{"compound": "FeNiB", "space_group": "Fmmm, no. 69", "system": "uniaxial strain ∥ [001]: -1.5%", "method": "DFT-PBE", "calculated band gap [eV]": 0.0}
{"compound": "Ga4PN3", "space_group": "P-43m", "system": "+2% biaxial strain in the (111) plane, other dimensions held", "method": "PET-OMAD-S (machine-learned potential)", "strain energy [meV/atom]": 11.14, "average in-plane stress (tensile positive) [GPa]": 6.381}
{"compound": "Sc2AsPO8", "space_group": "I-4m2, no. 119", "system": "(001) in-plane biaxial strain of -1.5%", "method": "PET-OMat-S (machine-learned potential)", "strain energy [meV/atom]": 3.724, "average in-plane stress (tensile positive) [GPa]": -3.598}
{"compound": "InGa2PAs2", "space_group": "P3m1, no. 156", "method": "DFT-r2SCAN", "K_0 [GPa]": 69}